| Formula | Space group | System | Method | Remark | Result |
|---|---|---|---|---|---|
| BaPtIn3 | I4mm | - | BLYP | - | computed E_g 0.00 eV |
| hexagonal ZrAl2 (zirconium dialuminide) | P6/mmm | - | PET-OMAD-S (machine-learned potential) | - | maximum zone-centre phonon frequency ω_max of the modelled cell 419.2 cm^-1 |
| tetragonal MgIn2GeN4 | I-42m | - | PET-MAD-S 1.6+D3(BJ) (machine-learned potential) | - | wavenumber of the lowest-lying optical phonon at the Brillouin zone centre (negative if imaginary) 143.6 cm^-1; average κ_L at 300 K 60.93 W/m-K; basal-plane (⊥ c) lattice thermal conductivity at T = 300 K 63.21 W/m-K; lattice contribution to the c-axis thermal conductivity at 300 K 56.37 W/m-K; average κ_L at 300 K (isotopically pure) 63.41 W/m-K |
| monoclinic K2Tl3InI6 | C2 | - | HSE06 | - | cell volume per atom 45.0 A^3/atom |
| monoclinic Pb5Se4Te | C2/m | - | r2SCAN | without LO-TO splitting | top zone-centre optical mode 134 cm^-1 |
| CdHgSTe | Pmm2 | +1.6% biaxial strain in the (001) plane | GAM | - | strain energy 1.645 meV per atom; average in-plane normal stress (+ tensile, − compressive) 0.593 GPa |
| tetragonal TaAgCu2 | I4/mmm | lattice fixed to that of TaRuCu2 | HSE06 | - | computed E_g 0.00 eV |
| orthorhombic LuScSe2BrCl | Pmm2 | - | r2SCAN+D3(BJ) | doubtful | electron effective mass m* 1.46 mₑ |